Simulation summary

Within DFT-r2SCAN, CaRhNiSn2 (I-4m2) is found to have a frequency of the lowest Γ-point optical mode (negative values denote imaginary frequencies) of 62.53 cm⁻¹. BiTe3 (P4/mmm) was studied in DFT-PBEsol (remark: without LO-TO splitting), where its highest optical phonon frequency at Γ equals 142 cm⁻¹. NaAgGa2Te4 (I-4) was studied in DFT-PBEsol, where its volume per atom equals 31.7 A^3/atom. half-Heusler TiIrSb (F-43m) was studied in DFT-PBEsol, where its CBM effective mass equals 0.63 m₀. Within DFT-PBEsol, RbCaH2F (P4/mmm) (+1.6% uniaxial strain along [100], other dimensions held) (remark: without LO-TO splitting) is found to have a highest optical phonon frequency at Γ of 1133 cm⁻¹. Within DD-RSH-CAM, BaPb2Te3 (P-3m1) is found to have a calculated electronic band gap of 1.71 eV. Within DFT-r2SCAN, ZnCd3As8 (P-3m1) is found to have a calculated electronic band gap of 0.00 eV. TaV2N3 (R32) was studied in PET-OMAD-S (machine-learned potential), where its C44 equals 213.7 GPa, its Hill-averaged Poisson ratio equals 0.210, its v_L (polycrystal) equals 7.888 km s⁻¹, its aggregate shear-wave velocity V_S equals 4.777 km s⁻¹ and its Θ_D (elastic) equals 750.1 K. Li3PS4 (P-43m) was studied in DFT-PBEsol (remark: without LO-TO splitting), where its highest optical phonon frequency at Γ equals 570 cm⁻¹. InZrAg (P63/mmc) was studied in DFT-r2SCAN, where its heat of formation equals -0.24 eV per atom. Within r2SCAN+rVV10, Ta2Mo2C3 (R3m) is found to have a density of states within about 0.2 eV of the Fermi energy of 0.444 states/eV per atom. FeSb2 (I4/mcm) (on the lattice of FeBi2) was studied in HISS (remark: doubtful), where its frequency of the lowest Γ-point optical mode (negative values denote imaginary frequencies) equals -47.12 cm⁻¹.